Computed values

Task: estimate the r2SCAN result for an In–C defect pair (InHf–CO) in m-hafnium dioxide (charge +3, at a 3-fold site of O, C1 symmetry, local vibrational mode: the 3rd highest of 3) (remark: the structure may be metastable in r2SCAN).
Answer: proportion of the vibrational mode's kinetic energy localised on the carbon of the defect 0.55, fraction of the mode's kinetic energy on one O atom 1.40 Å from the defect C atom 0.16, fraction of the mode's kinetic energy on one O atom 1.42 Å from the defect C atom 0.13 and fraction of the mode's kinetic energy on one O atom 1.45 Å from the defect C atom 0.05

Task: estimate the r2SCAN result for a H–P defect pair (H_i–P_Si) in alpha-quartz silicon dioxide (charge 0, C1 symmetry, local vibrational mode: the 5th highest of 6, mainly a stretch of O-P, in a phonon gap).
Answer: fraction of the mode's kinetic energy on a nearby Si atom (3rd largest contribution among 3 such atoms) 0.02

Q: What does r2SCAN give for a N–Bi defect pair (N_i–Bi_Si) in silicon (charge +2, Cs symmetry, local vibrational mode: the 2nd highest of 3)?
A: The proportion of the vibrational mode's kinetic energy localised on the nitrogen of the defect is 0.75, the kinetic energy distribution (KED) fraction for one silicon atom 1.71 Å from the defect's nitrogen is 0.12, the kinetic energy distribution (KED) fraction for one silicon atom 1.74 Å from the defect's nitrogen is 0.11 and the angular deviation from ⟨111⟩ of the motion of the nitrogen atom in the defect is 15 °.